Calculated properties

| Formula | Symmetry | Case | experimental value | Method | Static refractive index in the independent-particle approximation | IPA birefringence Δn(0) in the static limit |
|---|---|---|---|---|---|---|
| orthorhombic perovskite scandium aluminate | - | gap: G0W0, wavelength: 193, thickness: 500 | - | r²SCAN with independent particles and G0W0's gap, at long wavelengths | 1.88 | 0.041 |
| tricalcium diborate | R-3c | gap: HSE06, wavelength: 589, thickness: 500 | - | r²SCAN with independent particles and HSE06's gap, at long wavelengths | 1.71 | 0.091 |
| K16PdTi15S40 | P1 | gap: own, wavelength: 589, thickness: 500 | - | r²SCAN with independent particles and r²SCANh's gap, at long wavelengths | 2.57 | 0.153 |
| Ca2CuAlO3S | P4/nmm | gap: HSE06, wavelength: 589, thickness: 500 | - | r²SCAN with independent particles and HSE06's gap, at long wavelengths | 2.13 | 0.039 |
| Cs8Fe8SnSi15O48 | P1 | gap: HSE06, wavelength: 589, thickness: 500 | - | r²SCAN+U with independent particles and HSE06's gap, at long wavelengths | 1.62 | 0.004 |
| Ag5CuV2O8 | P1 | gap: HSE06, wavelength: 589, thickness: 500 | - | r²SCAN with independent particles and HSE06's gap, at long wavelengths | 2.42 | 0.101 |
| silicon carbide | Pnma | gap: HSE06, wavelength: 589, thickness: 500 | SiC (α (4H or 6H)): size of the birefringence 0.043 (single crystal, at 589 nm); SiC (β (cubic)): refractive index 2.63 (at 671 nm, approximate) | r²SCAN with independent particles and HSE06's gap, at long wavelengths | 2.50 | 0.054 |
| NdZnAsO | R-3m | gap: HSE06, wavelength: 589, thickness: 500 | - | r²SCAN with independent particles and HSE06's gap, at long wavelengths | 2.88 | 0.016 |
| NaCa6GdF16 | P-6m2 | gap: HSE06, wavelength: 589, thickness: 500 | - | r²SCAN with independent particles and HSE06's gap, at long wavelengths | 1.50 | 0.037 |
| Sr5Ru3H16 | R3m | gap: HSE06, wavelength: 589, thickness: 500 | - | r²SCAN with independent particles and HSE06's gap, at long wavelengths | 2.06 | 0.004 |
| Sr24MnNbW6N32 | P1 | gap: own, wavelength: 589, thickness: 500 | - | r²SCAN with independent particles and r²SCANh's gap, at long wavelengths | 2.28 | 0.075 |
| Li2Ba2Mg2Al2GeSiN8 | P-4 | gap: HSE06, wavelength: 589, thickness: 500 | - | r²SCAN with independent particles and HSE06's gap, at long wavelengths | 2.16 | 0.033 |
| Rb2VSe3 | C2/m | gap: HSE06, wavelength: 589, thickness: 500 | - | r²SCAN+rVV10 with independent particles and HSE06's gap, at long wavelengths | 2.13 | 0.265 |
| Be9Zn3As4Te6 | C222 | gap: HSE06, wavelength: 589, thickness: 500 | - | r²SCAN with independent particles and HSE06's gap, at long wavelengths | 2.91 | 0.032 |
| Na2Ca6Mn8Si15H3O42(BO3) | P1 | gap: HSE06, wavelength: 589, thickness: 500 | - | r²SCAN+U with independent particles and HSE06's gap, at long wavelengths | 1.70 | 0.033 |
| Y23AgAl8O48 | P1 | gap: HSE06, wavelength: 589, thickness: 500 | - | r²SCAN with independent particles and HSE06's gap, at long wavelengths | 1.92 | 0.060 |
| Ga32As8P23N | P-42m | gap: HSE06, wavelength: 589, thickness: 500 | - | r²SCAN with independent particles and HSE06's gap, at long wavelengths | 3.03 | 0.003 |
| Si5C5H2 | P3m1 | gap: HSE06, wavelength: 589, thickness: 500 | - | r²SCAN with independent particles and HSE06's gap, at long wavelengths | 2.31 | 0.030 |
| AgAl23Sn12Te12 | P1 | gap: own, wavelength: 1550, thickness: 500 | - | r²SCAN with independent particles and HSEsol's gap, at long wavelengths | 3.46 | 0.155 |
| Ba7Sr6Hg(O2)14 | P-1 | gap: HSE06, wavelength: 589, thickness: 500 | - | r²SCAN with independent particles and HSE06's gap, at long wavelengths | 1.82 | 0.149 |
| Li15CuNi4(PO4)8 | P1 | gap: HSE06, wavelength: 589, thickness: 500 | - | r²SCAN+U with independent particles and HSE06's gap, at long wavelengths | 1.60 | 0.021 |
| H2SiCO | Cmc21 | gap: G0W0, wavelength: 193, thickness: 500 | - | r²SCAN+rVV10 with independent particles and G0W0's gap, at long wavelengths | 1.64 | 0.072 |
| Ca8PtGe15O40 | Cm | gap: own, wavelength: 589, thickness: 500 | - | r²SCAN with independent particles and r²SCANh's gap, at long wavelengths | 1.92 | 0.095 |
| Cs2KYH6 | Fm-3m | gap: HSE06, wavelength: 589, thickness: 500 | - | r²SCAN with independent particles and HSE06's gap, at long wavelengths | 1.70 | 0.000 |